DFT results

When a substitutional carbon impurity adjacent to the nitrogen interstitial in diamond cubic Si (charge -1, Cs symmetry, local vibrational mode: the 4th highest of 5) is calculated with r2SCAN, the fractional contribution of the defect's carbon atom to the kinetic energy of the mode is 0.78, the kinetic energy fraction of the mode localized on a Si neighbor at 1.63 Å from the defect N is 0.11, the kinetic energy fraction of the mode localized on a Si neighbor at 1.94 Å from the defect C is 0.04, the squared amplitude of the normalised mass-weighted eigenvector on a Si atom 2.02 Å from the defect C, larger of 2 such values is 0.02, the lesser of the fractional contributions to the mode kinetic energy from the 2 Si neighbours 2.02 Å away from the C of the defect is 0.02 and the tilt of the defect C atom's oscillation direction away from ⟨100⟩ is 21 deg.
We ran r2SCAN on an aluminum substitutional on gallium adjacent to a native nitrogen interstitial in hexagonal GaN (charge -1, C1 symmetry, local vibrational mode: the 3rd highest of 8, mostly of atoms other than the defect's N and Al) (remark: may lie within the host's longitudinal optical band) and found that its fraction of the mode's kinetic energy on a nearby N atom is 0.39, its modal KE fraction (N neighbour, 1.93 Å from defect Al) is 0.23 and its modal KE fraction (N neighbor, 1.49 Å from defect N) is 0.15.
We ran r2SCAN on a carbon substitutional on silicon adjacent to a sulfur substitutional on oxygen in alpha-quartz SiO2 (charge 0, C1 symmetry, local vibrational mode: the 3rd highest of 3, in a phonon gap) (remark: may lie within the host's longitudinal optical band) and found that its fractional contribution of the defect's carbon atom to the kinetic energy of the mode is 0.49, its kinetic energy distribution (KED) fraction for the more strongly contributing of 2 O atoms located 1.39 Å from the defect C is 0.14, its fraction of the mode's kinetic energy on a nearby Si atom is 0.12, its mode kinetic energy fraction on O at 1.39 Å from the defect C atom (lower value of 2 such neighbors) is 0.06, its modal KE fraction (O neighbour, 1.37 Å from defect C) is 0.04 and its polar angle θ of the displacement relative to c (defect C) is 37 deg.
We ran r2SCAN on an oxygen vacancy adjacent to the hydrogen interstitial in HfO2 [No. 29] (charge +1, at a 3-fold site of O, C1 symmetry, local vibrational mode: the 2nd highest of 3) (remark: the H fills the vacancy) and found that its fractional contribution of the defect's hydrogen atom to the kinetic energy of the mode is 0.93.
We ran r2SCAN on a scandium substitutional on hafnium adjacent to the hydrogen interstitial in ZrHfO4 [No. 7] (polar orthorhombic phase, Hf and Zr in alternate (001) planes, charge 0, C1 symmetry, local vibrational mode: the highest of 3, mainly a stretch of O-H) and found that its fractional contribution of the defect's hydrogen atom to the kinetic energy of the mode is 0.94 and its modal KE fraction (O neighbour, 0.97 Å from defect H) is 0.06.
When interstitial N next to interstitial N in 4H-SiC [P63mc] (4H polytype, charge -2, Cs symmetry, local vibrational mode: the 6th highest of 6 found about its light atoms, in a phonon gap) is calculated with r2SCAN (remark: further local modes may be missing), the modal KE fraction on the other defect N is 0.13, the kinetic energy fraction of the mode localized on a Si neighbor at 1.74 Å from the defect N is 0.11, the modal KE fraction (nearby C, maximum of 4 values) is 0.10, the fraction of the mode's kinetic energy on a nearby C atom (2nd largest contribution among 4 such atoms) is 0.09, the fraction of the mode's kinetic energy on a nearby C atom (3rd largest contribution among 4 such atoms) is 0.09 and the kinetic energy distribution (KED) fraction for one of the two N atoms in the defect is 0.07.
We ran r2SCAN on a nitrogen substitutional on arsenic adjacent to the hydrogen interstitial in ZB GaAs (charge +1, C3v symmetry, local vibrational mode: the 4th highest of 4) and found that its fractional contribution of the defect's nitrogen atom to the kinetic energy of the mode is 0.81, its fractional contribution of the defect's hydrogen atom to the kinetic energy of the mode is 0.06, its squared amplitude of the normalised mass-weighted eigenvector on a Ga atom 2.07 Å from the defect N, larger of 2 such values is 0.04, its lesser of the fractional contributions to the mode kinetic energy from the 2 Ga neighbours 2.07 Å away from the N of the defect is 0.04, its kinetic energy fraction of the mode localized on a Ga neighbor at 2.08 Å from the defect N is 0.04 and its tilt of the defect N atom's oscillation direction away from ⟨111⟩ is 0 deg.
When a sodium substitutional on zinc adjacent to the hydrogen interstitial in wurtzite ZnO (charge 0, Cs symmetry, local vibrational mode: the 2nd highest of 4, a bend or wag of H across its bond to O) is calculated with r2SCAN, the fractional contribution of the defect's hydrogen atom to the kinetic energy of the mode is 0.96 and the polar angle θ of the displacement relative to c (defect H) is 17 deg.
We ran r2SCAN on the fluorine interstitial adjacent to the hydrogen interstitial in monoclinic ZrO2 [No. 14] (charge 0, C1 symmetry, local vibrational mode: the highest of 2, mainly a stretch of O-H) (remark: the structure may be metastable in r2SCAN) and found that its fractional contribution of the defect's hydrogen atom to the kinetic energy of the mode is 0.94 and its modal KE fraction (O neighbour, 0.97 Å from defect H) is 0.06.
We ran r2SCAN on a boron substitutional on silicon adjacent to a hafnium substitutional on silicon in beta-Si3N4 (charge 0, C1 but nearly Cs symmetry, local vibrational mode: the 3rd highest of 3, mostly of atoms other than the defect's B, in a phonon gap) (remark: may lie within the host's longitudinal optical band) and found that its modal KE fraction (N neighbour, 1.70 Å from defect B) is 0.35, its normalised kinetic energy distribution (KED) weight of the Si atom contributing more to the mode out of 2 nearby is 0.12, its squared amplitude of the normalized mass-weighted eigenvector on a nearby Si atom (smaller value of 2 such atoms) is 0.11, its modal KE fraction (N neighbour, 1.58 Å from defect B) is 0.06, its fractional contribution of the defect's boron atom to the kinetic energy of the mode is 0.04 and its kinetic energy distribution (KED) fraction for the more strongly contributing of 2 N atoms located 1.57 Å from the defect B is 0.03.
We ran r2SCAN on a chlorine substitutional on oxygen adjacent to the hydrogen interstitial in sapphire (Al2O3) (charge 0, C1 symmetry, local vibrational mode: the 3rd highest of 3, a bend or wag of H across its bonds to Al and Al) and found that its fractional contribution of the defect's hydrogen atom to the kinetic energy of the mode is 0.93 and its polar angle θ of the displacement relative to c (defect H) is 89 deg.